Simulation summary

crystal	space group	case	method	remark	Fermi contact hyperfine parameter a of ¹¹⁵In [MHz]	anisotropic ¹¹⁵In hyperfine interaction constant b (A∥ = a + 2b) [MHz]
bixbyite In2O3	Ia-3	N on O's site next to Ti on In's site, charge +3, spin 1/2, on the In site with 6 O at a mean 2.19 Å, about C1 symmetry, nucleus: In with 5 O at 2.12 to 2.17 Å and 1 N at 2.52 Å, 2.52 Å from the atom with the most spin	r²SCAN on HSE06 geometries	the isotropic part lacks core polarization	-30.9	6.90
InGaZnO4	P2/m	vanadium (V, which isn't a vacancy) on Ga's site, Ga and Zn ordered in rows, charge 0, spin 1, about Cs symmetry, nucleus: In with 6 O at 2.16 to 2.23 Å, 3.64 Å from the atom with the most spin	DD-PBE0 on HSE06 geometries	the isotropic part lacks core polarization	18.6	0.83